| Compound | Case | Method | Remark | Result |
|---|---|---|---|---|
| Si₀.₅Ge₀.₅(100) passivated with OH on the Si end and H on the Ge end of every dimer, switching sides from one dimer to the next in the row | - | PBEsol ΔSCF on r2SCAN+rVV10 geometries | one random arrangement of the alloy; a 3p hole stands in for the 3d one | Ge 3d5/2 core-electron binding energy (CEBE) in the slab interior at ~6 Å depth, referred to vacuum and anchored to one measured line 33.37 eV |
| p(2×2) asymmetric-dimer reconstruction of clean Ge(100) | surface Ge atom (bonded to 3 Ge, and to N of the adsorbate; 0.4 Å below the adsorbate-free surface's top heavy atom) beside the adsorbed product of the step SiMe3(NMe2) → SiMe3* + NMe2*, adsorbed at an areal density of 0.78/nm² | HSE06 ΔSCF on r2SCAN+rVV10 geometries | its lab check passed, but had no case like this; a 3p hole stands in for the 3d one; the product may have lower forms | BE(Ge 3d5/2) relative to E_vac of the surface prior to adsorption (single-line experimental calibration) 33.99 eV; Ge 3d5/2 BE shift from the substrate signal 0.16 eV |
| amorphous Al2O3 with 7.2 OH per nm² | Ge atom (bonded to 4 Cl, and to O of the surface) of intact adsorbed GeCl4, coverage 0.90 per nm² | PBEsol ΔSCF on r2SCAN+rVV10 geometries | its lab check passed, but had no case like this; one small patch, and a learned potential made the glass; the surface is metastable, as it has a lower form; a 3p hole stands in for the 3d one; a bond of the surface opens | BE(Ge 3d5/2) relative to E_vac of the surface prior to adsorption (single-line experimental calibration) 37.27 eV |